Simulation summary

Q: What does the Bethe-Salpeter equation (on r2SCAN's bands) give for monoclinic F6Rb3Sb [P21/c] (gap: G0W0)?
A: The binding energy of the lowest singlet exciton by the Bethe-Salpeter equation is 1.971 eV, the height of the first bright exciton above the lowest singlet is 0.000 meV, the separation of the lowest singlet from the first that isn't dark is 0.000 meV, the total oscillator strength of the first bright exciton is 0.74 per nm³, the best-polarised oscillator strength of the first bright exciton is 2.2 per nm³ and the height of the lowest singlet exciton above the lowest triplet is 1430.7 meV.

Q: What does the Bethe-Salpeter equation (on r2SCAN's bands) give for orthorhombic vanadium dioxyfluoride (VO2F) [Pmmn]?
A: The binding energy of the lowest singlet exciton by the Bethe-Salpeter equation is 1.136 eV, the height of the first bright exciton above the lowest singlet is 237 meV, the separation of the lowest singlet from the first that isn't dark is 1 meV, the total oscillator strength of the first bright exciton is 3.67 per nm³, the best-polarised oscillator strength of the first bright exciton is 11.0 per nm³ and the height of the lowest singlet exciton above the lowest triplet is 84.2 meV.

Task: estimate the the Bethe-Salpeter equation (on r2SCAN's bands) result for orthorhombic B3H12NP2 [Amm2].
Answer: binding energy of the lowest singlet exciton by the Bethe-Salpeter equation 0.939 eV, height of the first bright exciton above the lowest singlet 0.000 meV, separation of the lowest singlet from the first that isn't dark 0.000 meV and height of the lowest singlet exciton above the lowest triplet 479.2 meV

Task: estimate the the Bethe-Salpeter equation (on r2SCAN's bands) result for tetragonal AlF4H2KNaRb [P42/mmc].
Answer: binding energy of the lowest singlet exciton by the Bethe-Salpeter equation 1.472 eV, height of the first bright exciton above the lowest singlet 0.000 meV, separation of the lowest singlet from the first that isn't dark 0.000 meV, total oscillator strength of the first bright exciton 5.24 per nm³, best-polarised oscillator strength of the first bright exciton 15.7 per nm³ and height of the lowest singlet exciton above the lowest triplet 929.8 meV

Task: estimate the the Bethe-Salpeter equation (on r2SCAN's bands) result for rhombohedral Ca2H3InO4 [R3m] (gap: G0W0).
Answer: binding energy of the lowest singlet exciton by the Bethe-Salpeter equation 0.436 eV, separation of the first bright exciton from the lowest singlet 0.000 meV, separation of the lowest singlet from the first that isn't dark 0.000 meV, total oscillator strength of the first bright exciton 4.94 per nm³, best-polarised oscillator strength of the first bright exciton 7.4 per nm³ and height of the lowest singlet exciton above the lowest triplet 215.1 meV

Task: estimate the the Bethe-Salpeter equation (on r2SCAN's bands) result for tetragonal K2N4O3 [P-421m].
Answer: binding energy of the lowest singlet exciton by the Bethe-Salpeter equation 3.079 eV, separation of the lowest singlet from the first that isn't dark 2443 meV and height of the lowest singlet exciton above the lowest triplet 407.1 meV

Q: What does the Bethe-Salpeter equation (on r2SCAN's bands) give for CuGaCOCl4 [P-1]?
A: The binding energy of the lowest singlet exciton by the Bethe-Salpeter equation is 2.903 eV, the height of the lowest singlet exciton above the lowest triplet is 474.3 meV, the best-polarised oscillator strength of the first bright exciton is 1.0 per nm³, the total oscillator strength of the first bright exciton is 0.34 per nm³, the separation of the lowest singlet from the first that isn't dark is 0.000 meV and the height of the first bright exciton above the lowest singlet is 0.000 meV.

Task: estimate the the Bethe-Salpeter equation (on r2SCAN's bands) result for triclinic CoHf3O16TaTi3 [P1].
Answer: binding energy of the lowest singlet exciton by the Bethe-Salpeter equation 1.517 eV and height of the lowest singlet exciton above the lowest triplet 684.3 meV

Task: estimate the the Bethe-Salpeter equation (on r2SCAN's bands) result for CrC2O4F6 [R-3m].
Answer: binding energy of the lowest singlet exciton by the Bethe-Salpeter equation 2.402 eV, height of the first bright exciton above the lowest singlet 629 meV, separation of the lowest singlet from the first that isn't dark 629 meV, total oscillator strength of the first bright exciton 0.12 per nm³, best-polarised oscillator strength of the first bright exciton 0.2 per nm³ and height of the lowest singlet exciton above the lowest triplet 518.5 meV

Q: What does the Bethe-Salpeter equation (on r2SCAN's bands) give for Li2Ca2GaAlN4 [P21]?
A: The binding energy of the lowest singlet exciton by the Bethe-Salpeter equation is 0.292 eV, the separation of the lowest singlet from the first that isn't dark is 0.000 meV and the height of the lowest singlet exciton above the lowest triplet is 24.4 meV.

Task: estimate the the Bethe-Salpeter equation (on r2SCAN's bands) result for orthorhombic thallium tetrafluoroborate (TlBF4) [Pnma].
Answer: binding energy of the lowest singlet exciton by the Bethe-Salpeter equation 1.357 eV, height of the first bright exciton above the lowest singlet 72 meV, separation of the lowest singlet from the first that isn't dark 72 meV, total oscillator strength of the first bright exciton 5.94 per nm³, best-polarised oscillator strength of the first bright exciton 17.8 per nm³ and height of the lowest singlet exciton above the lowest triplet 1563.0 meV

Task: estimate the the Bethe-Salpeter equation (on r2SCAN's bands) result for monoclinic ordered Sr0.5Ca0.5O2 [C2] (gap: G0W0).
Answer: binding energy of the lowest singlet exciton by the Bethe-Salpeter equation 2.082 eV, height of the first bright exciton above the lowest singlet 1427 meV, separation of the lowest singlet from the first that isn't dark 0.000 meV, total oscillator strength of the first bright exciton 0.11 per nm³, best-polarised oscillator strength of the first bright exciton 0.3 per nm³ and height of the lowest singlet exciton above the lowest triplet 1095.0 meV

Q: What does the Bethe-Salpeter equation (on r2SCAN's bands) give for monoclinic AlH2I3S [P21] (gap: G0W0)?
A: The binding energy of the lowest singlet exciton by the Bethe-Salpeter equation is 0.799 eV, the height of the first bright exciton above the lowest singlet is 31 meV, the separation of the lowest singlet from the first that isn't dark is 31 meV, the total oscillator strength of the first bright exciton is 0.24 per nm³, the best-polarised oscillator strength of the first bright exciton is 0.7 per nm³ and the height of the lowest singlet exciton above the lowest triplet is 248.8 meV.

Task: estimate the the Bethe-Salpeter equation (on r2SCAN's bands) result for Cs4Fe3AuAl3H18 [P-1].
Answer: binding energy of the lowest singlet exciton by the Bethe-Salpeter equation 1.517 eV, separation of the lowest singlet from the first that isn't dark 1147 meV and height of the lowest singlet exciton above the lowest triplet 459.8 meV

Q: What does the Bethe-Salpeter equation (on r2SCAN's bands) give for rhombohedral Cs2N4O3 [R3m]?
A: The binding energy of the lowest singlet exciton by the Bethe-Salpeter equation is 3.792 eV, the height of the first bright exciton above the lowest singlet is 2434 meV, the separation of the lowest singlet from the first that isn't dark is 2388 meV, the total oscillator strength of the first bright exciton is 0.10 per nm³, the best-polarised oscillator strength of the first bright exciton is 0.2 per nm³ and the height of the lowest singlet exciton above the lowest triplet is 426.2 meV.

Task: estimate the the Bethe-Salpeter equation (on r2SCAN's bands) result for monoclinic Cs2O5S2 [P21/m].
Answer: binding energy of the lowest singlet exciton by the Bethe-Salpeter equation 1.800 eV, height of the first bright exciton above the lowest singlet 59 meV, separation of the lowest singlet from the first that isn't dark 59 meV, total oscillator strength of the first bright exciton 1.05 per nm³, best-polarised oscillator strength of the first bright exciton 3.2 per nm³ and height of the lowest singlet exciton above the lowest triplet 1528.8 meV

Task: estimate the the Bethe-Salpeter equation (on r2SCAN's bands) result for orthorhombic Ba3O4Pd [Pmmm].
Answer: binding energy of the lowest singlet exciton by the Bethe-Salpeter equation 0.551 eV, height of the lowest singlet exciton above the lowest triplet 334.8 meV and separation of the lowest singlet from the first that isn't dark 551 meV

Task: estimate the the Bethe-Salpeter equation (on r2SCAN's bands) result for monoclinic CdO5SiTi [C2/c].
Answer: binding energy of the lowest singlet exciton by the Bethe-Salpeter equation 0.715 eV, height of the first bright exciton above the lowest singlet 16 meV, separation of the lowest singlet from the first that isn't dark 16 meV, total oscillator strength of the first bright exciton 1.59 per nm³, best-polarised oscillator strength of the first bright exciton 4.8 per nm³ and height of the lowest singlet exciton above the lowest triplet 167.7 meV

Q: What does the Bethe-Salpeter equation (on r2SCAN's bands) give for rhombohedral N6Na8O20 [R-3]?
A: The binding energy of the lowest singlet exciton by the Bethe-Salpeter equation is 2.679 eV, the separation of the lowest singlet from the first that isn't dark is 637 meV and the height of the lowest singlet exciton above the lowest triplet is 431.2 meV.

Task: estimate the the Bethe-Salpeter equation (on r2SCAN's bands) result for triclinic BaNa2O8PdV2 [P-1].
Answer: binding energy of the lowest singlet exciton by the Bethe-Salpeter equation 1.568 eV, height of the first bright exciton above the lowest singlet 1267 meV, separation of the lowest singlet from the first that isn't dark 951 meV, total oscillator strength of the first bright exciton 0.14 per nm³, best-polarised oscillator strength of the first bright exciton 0.4 per nm³ and height of the lowest singlet exciton above the lowest triplet 415.1 meV

Q: What does the Bethe-Salpeter equation (on r2SCAN's bands) give for triclinic (C2H6)(CH4)(HCl)2(PBrF2) [P-1]?
A: The binding energy of the lowest singlet exciton by the Bethe-Salpeter equation is 2.950 eV, the height of the lowest singlet exciton above the lowest triplet is 1593.9 meV and the separation of the lowest singlet from the first that isn't dark is 0.000 meV.

Q: What does the Bethe-Salpeter equation (on r2SCAN's bands) give for orthorhombic Cl3HgK [Pnma] (gap: G0W0)?
A: The binding energy of the lowest singlet exciton by the Bethe-Salpeter equation is 0.644 eV, the height of the first bright exciton above the lowest singlet is 19 meV, the separation of the lowest singlet from the first that isn't dark is 19 meV, the total oscillator strength of the first bright exciton is 0.57 per nm³, the best-polarised oscillator strength of the first bright exciton is 1.7 per nm³ and the height of the lowest singlet exciton above the lowest triplet is 836.6 meV.

Task: estimate the the Bethe-Salpeter equation (on r2SCAN's bands) result for Y8CoAl7W8O48 [P1].
Answer: binding energy of the lowest singlet exciton by the Bethe-Salpeter equation 1.908 eV and height of the lowest singlet exciton above the lowest triplet 611.2 meV

Q: What does the Bethe-Salpeter equation (on r2SCAN's bands) give for columbite-type tin dioxide?
A: The binding energy of the lowest singlet exciton by the Bethe-Salpeter equation is 0.184 eV, the height of the lowest singlet exciton above the lowest triplet is 10.4 meV, the separation of the lowest singlet from the first that isn't dark is 0.000 meV and the height of the first bright exciton above the lowest singlet is 115 meV.
Experimentally, SnO2 (rutile, P42/mnm) has an exciton binding energy of 0.033 eV (single crystal, 1.3 K, Rydberg of series n = 2 to 5, exciton absorption series).